Computed values

crystal & symmetry & case & method & remark & result \\
\hline
V3Pd2 & I4/mmm & neutral V vacancy (8-fold site), 25-atom cell & HSEsol & - & electronic DOS in a window of about ±0.4 eV centered on the Fermi energy 0.595 states/eV per atom \\
Pt2Te3 & R-3c & neutral Te vacancy, 30-atom cell & BEEF-vdW & - & electronic DOS in a window of about ±0.4 eV centered on the Fermi energy 0.507 states/eV per atom \\
Sc$_{3}$SeS$_{2}$ & Immm & (100) surface, 5.5 Å film & HSE & - & E$_{vac}$ − E$_{F}$ 2.7 eV \\
Ta6Nb5 & C2/m & neutral Nb-on-Ta antisite (site 1 of 3), 33-atom cell & r2SCAN+SOC & - & electronic DOS in a window of about ±0.4 eV centered on the Fermi energy 1.311 states/eV per atom \\
CuAgAl$_{2}$S$_{2}$Te$_{2}$ & P1 & - & GAM & - & V/N 26 Å³ per atom \\
BaRu$_{2}$BP & I4mm & (100) surface, 8.0 Å film & r²SCAN & - & E$_{vac}$ − E$_{F}$ 3.7 eV \\
Ti4CoAl3 & Cm & - & DFT-LDA & - & electronic DOS in a window of about ±0.2 eV centered on the Fermi energy 0.986 states/eV per atom \\
CaMg14Zr & P4/mmm & neutral Mg vacancy (site 2 of 5), 32-atom cell, from the pure elements & r²SCAN & - & E$_{form}$ 0.9 eV \\
Ba$_{2}$Pd$_{6}$AuB & R$\bar{3}$m & neutral palladium antisite on the gold site (Pd$_{Au}$), 40-atom cell & r²SCAN & - & electronic DOS in a window of about ±0.4 eV centered on the Fermi energy 0.264 states/eV per atom \\
Pt$_{8}$Ge & I4/mmm & (001) surface, 5.9 Å film & GGA-PBEsol & - & computed E$_{gap}$ 0.0 eV \\
Al$_{6}$C$_{3}$N$_{2}$ & R$\bar{3}$m & molybdenum at the aluminum position (Mo$_{Al}$) (next to 3 C), 1 in 18 & r²SCAN & doubtful: the moment doesn't fit the electron count, so bands are partly filled on this k-mesh & total spin magnetic moment of the cell 1.96 Bohr magnetons; largest local magnetic moment (spin contribution) 1.251 Bohr magnetons \\
MgCdZn$_{4}$O$_{6}$ & P3 & neutral zinc vacancy (V$_{Zn}$) (site 2 of 2), 36-atom cell & r²SCAN & - & average outward displacement of the defect's nearest neighbors 0.152 angstrom; largest displacement of a host atom 0.205 angstrom \\
TaNb14Rh & P4/mmm & - & GGA-PBEsol & - & electronic DOS in a window of about ±0.4 eV centered on the Fermi energy 1.119 states/eV per atom \\
RuZn$_{4}$ & I4/m & (110) surface, 13.2 Å film & HISS & - & electronic DOS in a window of about ±0.2 eV centered on the Fermi energy 0.155 states/eV per atom \\
Y$_{3}$IrPd$_{2}$Al$_{3}$ & P31m & neutral yttrium antisite on the aluminum site (Y$_{Al}$), 27-atom cell, from the pure elements & r²SCAN & - & E$_{form}$ 1.2 eV \\
SrW6S8 & R-3 & - & GGA-PBEsol & - & V/N 18 Å³ per atom \\
BaCuZnAl & R3m & Ge substituting for Al, 1 in 8 & r²SCAN & - & substitution energy E$_{sub}$ -0.1 eV \\
Sn3GeSe4 & P2/c & (110) surface, 10.5 Å film & GGA-PBEsol & - & mean nearest-neighbour (NN) spacing 2.710 angstrom; extent of the slab's atomic coordinates along the surface normal 9.107 angstrom; separation of the closest pair of atoms 2.531 angstrom \\
Sr$_{2}$CuSi & R3m & neutral strontium vacancy (V$_{Sr}$) (site 2 of 2), 28-atom cell, from the pure elements & HSE & doubtful: it includes the strain energy of another functional's geometry & E$_{form}$ 2.2 eV \\
LaYRh4Si4 & P4/mmm & - & HSE12s & - & electronic DOS in a window of about ±0.4 eV centered on the Fermi energy 0.325 states/eV per atom \\
Ba$_{2}$WO$_{3}$F$_{4}$ & Cc & phosphorus at the oxygen position (P$_{O}$) (site 2 of 3), 1 in 12 & WC & - & total spin magnetic moment of the cell 1 Bohr magnetons; largest local magnetic moment (spin contribution) 0.634 Bohr magnetons \\
CaRuO$_{3}$ & P6$_{3}$22 & - & r²SCAN & - & bulk modulus K 119 GPa \\
ZrTiSn & P4/nmm & (100) surface, 9.9 Å film & HSE12 & doubtful: it includes the strain energy of another functional's geometry & E$_{surf}$ 2.0 J/m² \\
SrO & - & (10-11) film, about 15 Å thick, with Se for the outermost O & HSE & - & electron affinity 5.2 eV \\
V$_{4}$Mn$_{3}$Mo & Im$\bar{3}$m & - & r²SCAN & doubtful & electronic DOS in a window of about ±0.4 eV centered on the Fermi energy 0.587 states/eV per atom; spin polarization ratio near the Fermi energy -24.54 %; largest local magnetic moment (spin contribution) 2.786 Bohr magnetons; E$_{mix}$ (ref. VMo and VMn, both Pm$\bar{3}$m) -39.54 meV atom⁻¹ \\
ordered In$_{0.5}$Al$_{0.5}$Se & R3m & (11$\bar{2}$0) surface, 9.3 Å film & HISS & - & electron affinity 4.1 eV \\
Ca$_{2}$AgSi$_{3}$ & Fmmm & - & GGA-PBEsol & - & electronic DOS in a window of about ±0.4 eV centered on the Fermi energy 0.246 states/eV per atom \\
ordered In$_{0.875}$Ga$_{0.125}$Se & R3m & - & HSE06+D3 & - & V/N 29 Å³ per atom \\
HfTa$_{5}$Mo$_{6}$ & Immm & - & PET-MAD-S 1.6 (machine-learned potential) & - & bulk modulus K 178 GPa \\
Hf3ZrO8 & Pm & F substituting for O (site 2 of 8), 1 in 16 & r²SCAN & - & substitution energy E$_{sub}$ 1.2 eV \\
Sc$_{2}$Pt$_{3}$Al & R$\bar{3}$m & neutral interstitial oxygen atom (O$_{i}$), 24-atom cell & r²SCAN & - & electronic DOS in a window of about ±0.4 eV centered on the Fermi energy 0.433 states/eV per atom \\
GaNbO$_{4}$ & I4$_{1}$md & (110) surface, 9.3 Å film & HSE & - & E$_{surf}$ 0.8 J/m² \\